1. YbMn4Al8 (I4/mmm): r²SCAN V/N 15 Å3/atom